Simulation summary

A defect pair of a substitutional boron impurity and a manganese interstitial defect in Si (charge +1, spin 5/2, about C3v symmetry, nucleus: Si with 4 Si at 2.35 to 2.47 Å and 1 Mn at 2.48 Å, 2.48 Å from the atom with the most spin, mean of 3 alike) was studied in r2SCAN on HSE06 geometries (remark: the isotropic part lacks core polarization), where its isotropic hyperfine interaction with the ²⁹Si nucleus equals 0.33 MHz and its b(²⁹Si) (A∥ = a + 2b) equals 1.35 MHz.
Copper incorporated on the silicon sublattice in 4H-CSi (4H polytype, charge -1, spin 1, on the hexagonal site of Si, about C3v symmetry, nucleus: Si with 4 C at 1.82 to 1.90 Å, 3.04 Å from the atom with the most spin, mean of 3 alike) was studied in PBEsol on HSE06 geometries (remark: not fully relaxed; the isotropic part lacks core polarization), where its isotropic hyperfine interaction with the ²⁹Si nucleus equals -4.94 MHz and its b(²⁹Si) (A∥ = a + 2b) equals -0.87 MHz.